Calculated properties

crystal & case & theory & remark & result \\
\hline
(CH3)3CNH2* on Rh(111) & - & rev-vdW-DF2 & this method missed its lab check & adsorption energy (negative if bound) -1.44 eV; formation energy (against CH4(g), NH3(g) and H2(g)) 1.16 eV \\
amorphous AlN (a-AlN) & - & r²SCAN+rVV10 & a learned potential made the glass & density 3.11 g/cm³ \\
N_O defect in an MIM stack of orthorhombic Hf0.5Zr0.5O2 between W(001) electrodes & 1.8 Å from the outermost electrode layer at interface 2, site with 1 W + 2 Zr nearest neighbours, areal density 7.5×10¹³ cm⁻² & r2SCAN & one site in one model; only its sign was checked against measurements & shift of the electron barrier (positive if the effective work function rises) -0.04 eV \\
tBuOH adsorbed on Ru(0001), with a quarter layer of O in hcp hollows (2×2) & molecular adsorption, coverage 0.99 nm⁻² & r²SCAN+rVV10 & - & deformation energy of the surface 0.06 eV; deformation energy of the adsorbate 0.06 eV; interaction energy of the deformed adsorbate and surface -1.43 eV; nonlocal dispersion term of the adsorption energy -0.47 eV \\